Relaxed structures from a DFT study of Pb on Ge's site at the 30° Shockley partial in Ge (Fd-3m)

They can include metastable forms and reference structures, such as a clean host or a free molecule. Learned potentials proposed many of the starting structures, and made any amorphous part.

The defect in the perfect supercell (Ge575Pb), relaxed in r2SCAN:
576
Lattice="20.8635 -19.6703 0 20.8635 19.6703 0 0 0 16.0607" pbc="T T T"
Ge 20.864 -17.211 0.001
Ge 23.181 -16.393 0.001
Ge 16.227 -13.929 0.001
Ge 23.179 -13.934 0.001
Ge 18.545 -13.111 0
Ge 25.496 -13.116 0.001
Ge 11.591 -10.653 0
Ge 18.545 -10.654 0
Ge 25.494 -10.658 0.002
Ge 13.909 -9.834 0
Ge 20.862 -9.835 0
Ge 27.811 -9.838 0.002
Ge 13.909 -7.376 0
Ge 20.86 -7.377 0
Ge 27.781 -7.378 0.019
Ge 9.274 -6.556 0
Ge 16.226 -6.557 0
Ge 23.176 -6.557 0.001
Ge 30.089 -6.558 0.023
Ge 9.274 -4.098 0
Ge 16.227 -4.099 0
Ge 23.18 -4.099 0.001
Ge 37.09 -4.096 0.004
Ge 4.637 -3.278 0
Ge 11.591 -3.279 0
Ge 18.545 -3.28 0
Ge 25.498 -3.278 0.001
Ge 32.44 -3.231 0.023
Ge 4.637 -0.82 0
Ge 11.591 -0.821 0
Ge 18.547 -0.823 0
Ge 25.499 -0.819 0
Ge 32.443 -0.783 0.019
Ge 39.411 -0.818 0.001
Ge 0.002 0.001 0.001
Ge 6.955 -0.001 0
Ge 13.909 -0.001 0
Ge 20.864 -0.001 0
Ge 27.817 0.003 0.001
Ge 34.773 0.009 0.002
Ge 6.954 2.457 0
Ge 13.91 2.457 0
Ge 20.865 2.457 0
Ge 27.817 2.461 0
Ge 34.773 2.466 0.002
Ge 9.273 3.276 0.001
Ge 16.229 3.274 -0.001
Ge 23.182 3.278 0
Ge 30.134 3.285 0.001
Ge 37.092 3.284 0.001
Ge 9.272 5.733 0.001
Ge 16.23 5.731 0.001
Ge 23.183 5.737 0
Ge 30.135 5.742 0
Ge 11.591 6.556 0.001
Ge 18.547 6.554 0.001
Ge 25.5 6.558 0
Ge 32.454 6.56 0
Ge 11.59 9.015 0.004
Ge 18.549 9.012 0.003
Ge 25.501 9.016 0
Ge 13.927 9.793 0.029
Ge 20.867 9.835 0.001
Ge 27.818 9.838 0
Ge 20.869 12.293 0
Ge 27.82 12.296 0
Ge 16.272 13.111 0.028
Ge 23.186 13.114 -0.001
Ge 23.183 15.572 0
Ge 18.546 16.392 0.001
Ge 14 12.229 0.149
Ge 19.704 -16.391 2.008
Ge 19.703 -13.933 2.008
Ge 26.658 -13.934 2.008
Ge 15.068 -13.11 2.008
Ge 22.02 -13.114 2.009
Ge 15.068 -10.653 2.008
Ge 22.019 -10.656 2.009
Ge 28.974 -10.657 2.008
Ge 10.432 -9.833 2.007
Ge 17.385 -9.834 2.008
Ge 24.336 -9.836 2.009
Ge 10.433 -7.375 2.007
Ge 17.384 -7.376 2.008
Ge 24.322 -7.378 2.015
Ge 31.295 -7.381 2.007
Ge 12.75 -6.556 2.007
Ge 19.702 -6.558 2.008
Ge 26.633 -6.556 2.021
Ge 33.617 -6.559 2.049
Ge 5.797 -4.097 2.007
Ge 12.75 -4.098 2.007
Ge 19.704 -4.1 2.007
Ge 26.655 -4.097 2.009
Ge 33.617 -4.096 2.007
Ge 8.114 -3.278 2.008
Ge 15.068 -3.279 2.007
Ge 22.021 -3.279 2.008
Ge 28.976 -3.277 2.008
Ge 35.934 -3.275 2.011
Ge 1.162 -0.819 2.009
Ge 8.114 -0.821 2.008
Ge 15.069 -0.821 2.007
Ge 22.023 -0.821 2.007
Ge 28.975 -0.816 2.009
Ge 35.932 -0.816 2.008
Ge 3.479 0.001 2.008
Ge 10.432 -0.002 2.008
Ge 17.387 -0.003 2.007
Ge 24.34 0 2.007
Ge 31.285 0.026 2.021
Ge 38.25 0.002 2.008
Ge 3.478 2.459 2.008
Ge 10.432 2.456 2.009
Ge 17.388 2.454 2.007
Ge 24.341 2.458 2.007
Ge 31.29 2.478 2.015
Ge 38.25 2.46 2.008
Ge 5.796 3.278 2.008
Ge 12.75 3.275 2.008
Ge 19.706 3.276 2.008
Ge 26.658 3.28 2.008
Ge 33.612 3.284 2.009
Ge 12.751 5.732 2.009
Ge 19.707 5.734 2.008
Ge 26.66 5.738 2.007
Ge 33.613 5.742 2.008
Ge 15.078 6.53 2.021
Ge 8.113 6.555 2.008
Ge 22.024 6.556 2.008
Ge 28.976 6.561 2.007
Ge 15.083 8.979 2.028
Ge 22.026 9.014 2.008
Ge 28.977 9.018 2.007
Ge 10.43 9.832 2.011
Ge 17.393 9.83 2.013
Ge 24.343 9.836 2.008
Ge 17.424 12.292 2.027
Ge 24.345 12.294 2.007
Ge 19.732 13.114 2.02
Ge 26.661 13.115 2.007
Ge 19.709 15.573 2.009
Ge 22.026 16.394 2.008
Ge 20.864 -17.211 4.016
Ge 23.182 -16.392 4.015
Ge 16.226 -13.932 4.016
Ge 23.181 -13.934 4.016
Ge 18.544 -13.113 4.016
Ge 25.499 -13.114 4.016
Ge 11.59 -10.652 4.015
Ge 18.543 -10.655 4.016
Ge 25.498 -10.655 4.016
Ge 13.908 -9.833 4.015
Ge 20.86 -9.836 4.016
Ge 27.816 -9.835 4.016
Ge 13.908 -7.376 4.015
Ge 20.855 -7.378 4.018
Ge 27.814 -7.377 4.016
Ge 9.275 -6.556 4.014
Ge 16.224 -6.557 4.015
Ge 23.17 -6.557 4.021
Ge 30.134 -6.557 4.014
Ge 9.274 -4.098 4.015
Ge 16.227 -4.099 4.015
Ge 23.18 -4.098 4.016
Ge 30.136 -4.098 4.015
Ge 37.094 -4.099 4.017
Ge 4.639 -3.277 4.015
Ge 11.591 -3.279 4.015
Ge 18.545 -3.281 4.014
Ge 25.498 -3.277 4.017
Ge 32.454 -3.276 4.014
Ge 4.638 -0.819 4.016
Ge 11.592 -0.821 4.016
Ge 18.547 -0.824 4.014
Ge 25.498 -0.818 4.016
Ge 32.453 -0.815 4.016
Ge 39.41 -0.819 4.015
Ge 0.001 0.001 4.016
Ge 6.956 0 4.016
Ge 13.91 -0.003 4.015
Ge 20.863 -0.002 4.015
Ge 27.815 0.002 4.016
Ge 34.771 0.003 4.016
Ge 6.955 2.458 4.016
Ge 13.911 2.455 4.016
Ge 20.865 2.456 4.015
Ge 27.817 2.461 4.016
Ge 34.772 2.461 4.016
Ge 9.273 3.278 4.016
Ge 16.232 3.265 4.02
Ge 23.182 3.278 4.015
Ge 30.131 3.29 4.021
Ge 37.09 3.28 4.016
Ge 9.273 5.736 4.016
Ge 16.236 5.719 4.025
Ge 23.184 5.736 4.015
Ge 30.134 5.746 4.018
Ge 11.592 6.554 4.016
Ge 18.55 6.552 4.018
Ge 25.501 6.558 4.015
Ge 32.453 6.561 4.016
Ge 11.593 9.013 4.017
Ge 18.552 9.011 4.018
Ge 25.502 9.016 4.015
Ge 13.913 9.829 4.018
Ge 20.869 9.833 4.017
Ge 27.819 9.839 4.014
Ge 13.913 12.291 4.038
Ge 20.883 12.292 4.024
Ge 27.822 12.296 4.013
Ge 16.233 13.112 4.018
Ge 23.195 13.114 4.02
Ge 23.185 15.573 4.016
Ge 18.548 16.392 4.016
Ge 19.704 -16.392 6.023
Ge 19.703 -13.933 6.023
Ge 26.659 -13.933 6.023
Ge 15.067 -13.112 6.023
Ge 22.021 -13.114 6.023
Ge 15.066 -10.654 6.023
Ge 22.02 -10.656 6.023
Ge 28.977 -10.655 6.023
Ge 10.431 -9.832 6.023
Ge 17.384 -9.835 6.023
Ge 24.338 -9.835 6.023
Ge 10.432 -7.375 6.023
Ge 17.38 -7.377 6.023
Ge 24.337 -7.377 6.023
Ge 31.294 -7.377 6.023
Ge 12.75 -6.556 6.023
Ge 19.695 -6.557 6.023
Ge 26.656 -6.557 6.023
Ge 33.613 -6.556 6.024
Ge 5.798 -4.097 6.023
Ge 12.75 -4.099 6.023
Ge 19.703 -4.1 6.023
Ge 26.658 -4.098 6.023
Ge 33.613 -4.096 6.023
Ge 8.115 -3.277 6.023
Ge 15.068 -3.28 6.023
Ge 22.02 -3.278 6.023
Ge 28.977 -3.278 6.023
Ge 35.932 -3.278 6.023
Ge 1.16 -0.819 6.023
Ge 8.115 -0.82 6.023
Ge 15.069 -0.822 6.023
Ge 22.021 -0.82 6.023
Ge 28.976 -0.819 6.023
Ge 35.931 -0.819 6.023
Ge 3.478 0.001 6.023
Ge 10.433 -0.001 6.023
Ge 17.389 -0.01 6.023
Ge 24.338 0.001 6.023
Ge 31.294 0.003 6.023
Ge 38.25 0.001 6.023
Ge 17.393 2.444 6.023
Ge 3.478 2.459 6.023
Ge 10.433 2.458 6.023
Ge 24.34 2.459 6.023
Ge 31.294 2.463 6.023
Ge 38.249 2.459 6.023
Ge 5.796 3.278 6.023
Ge 12.751 3.276 6.023
Ge 19.707 3.274 6.023
Ge 26.657 3.28 6.023
Ge 33.612 3.281 6.023
Ge 12.752 5.734 6.023
Ge 19.71 5.732 6.023
Ge 26.659 5.739 6.023
Ge 33.612 5.739 6.023
Ge 15.072 6.549 6.023
Ge 8.114 6.556 6.023
Ge 22.027 6.554 6.023
Ge 28.974 6.566 6.022
Ge 15.072 9.008 6.023
Ge 22.029 9.012 6.023
Ge 28.976 9.022 6.023
Ge 10.432 9.835 6.023
Ge 17.39 9.833 6.023
Ge 24.345 9.835 6.023
Ge 17.394 12.293 6.023
Ge 24.355 12.294 6.023
Ge 19.712 13.113 6.023
Ge 26.668 13.116 6.023
Ge 19.708 15.572 6.023
Ge 22.026 16.393 6.023
Ge 20.864 -17.211 8.03
Ge 23.182 -16.392 8.03
Ge 16.226 -13.932 8.03
Ge 23.181 -13.934 8.03
Ge 18.544 -13.113 8.03
Ge 25.499 -13.114 8.03
Ge 11.59 -10.652 8.03
Ge 18.543 -10.655 8.03
Ge 25.498 -10.655 8.03
Ge 13.908 -9.833 8.03
Ge 20.86 -9.836 8.03
Ge 27.816 -9.835 8.03
Ge 13.907 -7.376 8.031
Ge 20.855 -7.378 8.027
Ge 27.814 -7.377 8.03
Ge 9.275 -6.556 8.031
Ge 16.224 -6.557 8.031
Ge 23.17 -6.557 8.025
Ge 30.134 -6.557 8.032
Ge 9.274 -4.098 8.031
Ge 16.227 -4.099 8.031
Ge 23.18 -4.098 8.03
Ge 30.136 -4.098 8.031
Ge 37.093 -4.099 8.029
Ge 4.639 -3.277 8.03
Ge 11.591 -3.279 8.03
Ge 18.545 -3.281 8.032
Ge 25.497 -3.277 8.029
Ge 32.454 -3.275 8.032
Ge 4.638 -0.819 8.03
Ge 11.592 -0.821 8.03
Ge 18.547 -0.824 8.032
Ge 25.498 -0.819 8.029
Ge 32.453 -0.815 8.03
Ge 39.409 -0.819 8.03
Ge 0.001 0.001 8.03
Ge 6.956 0 8.03
Ge 13.91 -0.002 8.03
Ge 20.863 -0.002 8.031
Ge 27.815 0.002 8.029
Ge 34.771 0.003 8.03
Ge 6.955 2.458 8.03
Ge 13.911 2.455 8.03
Ge 20.865 2.456 8.031
Ge 27.817 2.461 8.03
Ge 34.772 2.461 8.03
Ge 9.273 3.278 8.03
Ge 16.232 3.265 8.027
Ge 23.182 3.278 8.031
Ge 30.131 3.29 8.025
Ge 37.09 3.28 8.03
Ge 9.273 5.736 8.03
Ge 16.236 5.719 8.023
Ge 23.184 5.736 8.031
Ge 30.134 5.746 8.027
Ge 11.592 6.554 8.03
Ge 18.55 6.552 8.029
Ge 25.501 6.558 8.031
Ge 32.453 6.561 8.03
Ge 11.593 9.013 8.029
Ge 18.552 9.011 8.029
Ge 25.502 9.016 8.031
Ge 13.913 9.83 8.029
Ge 20.869 9.833 8.029
Ge 27.819 9.839 8.031
Ge 13.913 12.291 8.009
Ge 20.883 12.292 8.022
Ge 27.822 12.296 8.032
Ge 16.233 13.112 8.029
Ge 23.195 13.114 8.026
Ge 23.185 15.573 8.03
Ge 18.548 16.392 8.03
Ge 19.704 -16.391 10.037
Ge 19.703 -13.933 10.037
Ge 26.658 -13.934 10.038
Ge 15.068 -13.11 10.037
Ge 22.02 -13.114 10.037
Ge 15.068 -10.653 10.038
Ge 22.019 -10.656 10.037
Ge 28.974 -10.657 10.038
Ge 10.432 -9.833 10.038
Ge 17.385 -9.834 10.038
Ge 24.336 -9.837 10.036
Ge 10.433 -7.375 10.039
Ge 17.384 -7.376 10.038
Ge 24.322 -7.378 10.031
Ge 31.295 -7.381 10.039
Ge 12.75 -6.556 10.039
Ge 19.702 -6.558 10.038
Ge 26.633 -6.556 10.025
Ge 33.616 -6.558 9.998
Ge 5.796 -4.097 10.038
Ge 12.75 -4.098 10.038
Ge 19.704 -4.1 10.038
Ge 26.656 -4.097 10.037
Ge 33.617 -4.095 10.039
Ge 8.114 -3.278 10.038
Ge 15.068 -3.279 10.038
Ge 22.021 -3.279 10.038
Ge 28.976 -3.277 10.039
Ge 35.934 -3.274 10.035
Ge 1.162 -0.819 10.037
Ge 8.114 -0.821 10.038
Ge 15.069 -0.821 10.038
Ge 22.023 -0.821 10.038
Ge 28.975 -0.816 10.036
Ge 35.932 -0.816 10.038
Ge 3.479 0.001 10.037
Ge 10.432 -0.002 10.038
Ge 17.387 -0.003 10.039
Ge 24.34 0 10.038
Ge 31.285 0.026 10.025
Ge 38.25 0.002 10.038
Ge 3.478 2.459 10.037
Ge 10.432 2.456 10.037
Ge 17.388 2.454 10.039
Ge 24.341 2.458 10.038
Ge 31.29 2.478 10.03
Ge 38.25 2.46 10.037
Ge 5.796 3.278 10.038
Ge 12.75 3.275 10.038
Ge 19.706 3.276 10.038
Ge 26.658 3.28 10.038
Ge 33.612 3.285 10.036
Ge 12.751 5.732 10.037
Ge 19.707 5.734 10.038
Ge 26.66 5.738 10.038
Ge 33.613 5.742 10.037
Ge 15.078 6.53 10.026
Ge 8.113 6.555 10.038
Ge 22.024 6.556 10.038
Ge 28.976 6.561 10.038
Ge 15.083 8.98 10.019
Ge 22.026 9.014 10.038
Ge 28.977 9.018 10.038
Ge 10.429 9.832 10.035
Ge 17.392 9.831 10.034
Ge 24.343 9.836 10.038
Ge 17.424 12.292 10.02
Ge 24.345 12.294 10.039
Ge 19.732 13.114 10.026
Ge 26.661 13.115 10.039
Ge 19.709 15.573 10.037
Ge 22.026 16.393 10.038
Ge 13.998 12.23 11.9
Ge 20.864 -17.211 12.045
Ge 23.181 -16.393 12.045
Ge 16.227 -13.929 12.045
Ge 23.179 -13.934 12.045
Ge 18.545 -13.111 12.045
Ge 25.496 -13.116 12.045
Ge 11.591 -10.653 12.046
Ge 18.544 -10.654 12.045
Ge 25.494 -10.658 12.044
Ge 13.909 -9.834 12.046
Ge 20.862 -9.835 12.046
Ge 27.811 -9.838 12.044
Ge 13.909 -7.376 12.046
Ge 20.86 -7.377 12.046
Ge 27.782 -7.378 12.027
Ge 9.274 -6.556 12.046
Ge 16.226 -6.557 12.046
Ge 23.176 -6.557 12.045
Ge 30.089 -6.559 12.023
Ge 9.274 -4.098 12.046
Ge 16.227 -4.099 12.046
Ge 23.18 -4.099 12.045
Ge 30.134 -4.096 12.049
Ge 37.09 -4.096 12.043
Ge 4.637 -3.278 12.046
Ge 11.591 -3.278 12.046
Ge 18.545 -3.28 12.046
Ge 25.498 -3.278 12.045
Ge 32.44 -3.232 12.023
Ge 4.637 -0.82 12.046
Ge 11.591 -0.821 12.046
Ge 18.547 -0.823 12.046
Ge 25.499 -0.819 12.046
Ge 32.443 -0.784 12.027
Ge 39.411 -0.817 12.045
Ge 0.002 0.001 12.045
Ge 6.955 -0.001 12.045
Ge 13.909 -0.001 12.046
Ge 20.864 -0.001 12.046
Ge 27.817 0.003 12.045
Ge 34.773 0.009 12.044
Ge 6.954 2.457 12.045
Ge 13.91 2.457 12.046
Ge 20.865 2.457 12.046
Ge 27.818 2.461 12.045
Ge 34.773 2.466 12.044
Ge 9.273 3.276 12.045
Ge 16.229 3.274 12.047
Ge 23.182 3.278 12.046
Ge 30.134 3.285 12.045
Ge 37.092 3.284 12.045
Ge 9.272 5.733 12.045
Ge 16.23 5.731 12.046
Ge 23.183 5.737 12.046
Ge 30.135 5.742 12.046
Ge 11.591 6.555 12.046
Ge 18.547 6.554 12.046
Ge 25.5 6.558 12.046
Ge 32.454 6.56 12.046
Ge 11.59 9.015 12.043
Ge 18.549 9.012 12.044
Ge 25.501 9.016 12.046
Ge 13.927 9.793 12.018
Ge 20.867 9.835 12.045
Ge 27.818 9.838 12.046
Ge 20.869 12.293 12.046
Ge 27.82 12.296 12.046
Ge 16.272 13.111 12.019
Ge 23.186 13.114 12.046
Ge 23.183 15.572 12.046
Ge 18.546 16.392 12.045
Ge 19.711 -16.382 14.053
Ge 19.707 -13.927 14.053
Ge 26.646 -13.948 14.053
Ge 15.068 -13.111 14.053
Ge 22.024 -13.11 14.053
Ge 15.068 -10.653 14.053
Ge 22.022 -10.653 14.053
Ge 28.952 -10.688 14.053
Ge 10.432 -9.833 14.053
Ge 17.385 -9.835 14.053
Ge 24.339 -9.834 14.053
Ge 10.433 -7.375 14.053
Ge 17.385 -7.377 14.053
Ge 24.334 -7.376 14.053
Ge 31.12 -7.439 14.054
Ge 12.75 -6.556 14.053
Ge 19.702 -6.558 14.053
Ge 26.651 -6.557 14.053
Pb 33.614 -6.556 14.055
Ge 5.797 -4.097 14.053
Ge 12.75 -4.098 14.053
Ge 19.704 -4.1 14.053
Ge 26.655 -4.098 14.053
Ge 33.613 -3.912 14.054
Ge 8.114 -3.278 14.053
Ge 15.068 -3.279 14.053
Ge 22.022 -3.279 14.053
Ge 28.972 -3.274 14.053
Ge 35.958 -3.233 14.053
Ge 1.158 -0.822 14.053
Ge 8.114 -0.82 14.053
Ge 15.069 -0.821 14.053
Ge 22.023 -0.821 14.053
Ge 28.976 -0.815 14.053
Ge 35.953 -0.785 14.053
Ge 3.475 -0.004 14.053
Ge 10.432 0 14.053
Ge 17.387 -0.004 14.053
Ge 24.34 0 14.053
Ge 31.293 0.01 14.053
Ge 38.266 0.023 14.053
Ge 3.472 2.453 14.053
Ge 10.432 2.458 14.053
Ge 17.389 2.454 14.053
Ge 24.341 2.459 14.053
Ge 31.293 2.467 14.053
Ge 38.258 2.476 14.053
Ge 5.789 3.268 14.053
Ge 12.751 3.277 14.053
Ge 19.706 3.277 14.053
Ge 26.658 3.28 14.053
Ge 33.613 3.282 14.053
Ge 12.751 5.736 14.054
Ge 19.706 5.735 14.054
Ge 26.659 5.738 14.053
Ge 33.613 5.74 14.053
Ge 8.098 6.533 14.053
Ge 15.07 6.554 14.054
Ge 22.024 6.556 14.053
Ge 28.976 6.561 14.053
Ge 15.074 9.014 14.054
Ge 22.025 9.015 14.053
Ge 28.977 9.019 14.053
Ge 10.399 9.794 14.054
Ge 17.392 9.831 14.054
Ge 24.342 9.836 14.053
Ge 17.389 12.288 14.054
Ge 24.345 12.294 14.053
Ge 19.707 13.112 14.053
Ge 26.662 13.115 14.053
Ge 19.704 15.571 14.053
Ge 22.022 16.39 14.053
Ge 30.134 -4.096 16.058
